First-principles data

Task: estimate the PBEsol on r²SCAN geometries result for the model's 2 Mo atoms bonded to seven Mo and three O in the electrode in a stack of Mo(110)–amorphous Al₂O₃–Mo(110) junction with O added at an areal density of 6.2 nm⁻² (remark: atoms' shifts narrowly missed their lab check; one small model of the interface; the stack has a lower, rebuilt form).
Answer: avg. Mo 3d ΔBE (initial state, vs. electrode-interior avg.) 0.48 eV, lowest Mo 3d binding energy shift in the initial-state approximation, relative to the average binding energy in the electrode interior 0.40 eV and highest molybdenum 3d core-level binding-energy shift (initial state) from the average over the interior of the electrode 0.56 eV